In experiments on CeO2 (Fm-3m), the formation enthalpy is -260.2 kcal/mol, or -3.761 eV/atom (fluorite, 298 K). Calculations on ceria (CeO2) in Fm-3m with DFT-PBE yield a formation enthalpy of -3.47 eV atom⁻¹.
With PET-MAD-S 1.6 (machine-learned potential), we obtain for Si₃CGe₂ in Imm2 a formation enthalpy of 0.16 eV atom⁻¹.
With DFT (LDA), we obtain for SnRbCsCl₆ in F4̄3m a formation enthalpy of -1.74 eV atom⁻¹.
With PET-OMAD-S (machine-learned potential), we obtain for Sn₂VSSe₅ in Cm (remark: doubtful: it includes the strain energy of another functional's geometry) a formation enthalpy of -0.44 eV atom⁻¹.
With DFT (LDA), we obtain for AlGaIn₂S₆ in Cm (remark: doubtful: it includes the strain energy of another functional's geometry) a formation enthalpy of -0.77 eV atom⁻¹.
Calculations on K4SbP2 in Cmcm with PBE+D3(BJ) (remark: doubtful: it includes the strain energy of another functional's geometry) yield a formation enthalpy of -0.37 eV atom⁻¹.
With r²SCAN+D3(BJ), we obtain for SnGeSiN₄ in P2₁/m (remark: doubtful: it includes the strain energy of another functional's geometry) a formation enthalpy of -0.40 eV atom⁻¹.
Calculations on InAlB₁₀As₁₂ in Cm with DFT-PBEsol yield a formation enthalpy of 0.11 eV atom⁻¹.
Calculations on bulk Janus 3R-MoSSe with DFT (LDA) (remark: doubtful: it includes the strain energy of another functional's geometry) yield a formation enthalpy of -0.90 eV atom⁻¹.
With PET-OMat-S (machine-learned potential), we obtain for CrTiP in P6̄2m a formation enthalpy of -0.97 eV atom⁻¹.
With PET-MAD-S 1.6+D3(BJ) (machine-learned potential), we obtain for CuPt-ordered In₀.₅Al₀.₅P in R3m a formation enthalpy of -0.51 eV atom⁻¹.
With MACE-MPA-0 (machine-learned potential), we obtain for PbSrGe₂O₆ in P4/mmm a formation enthalpy of -1.89 eV atom⁻¹.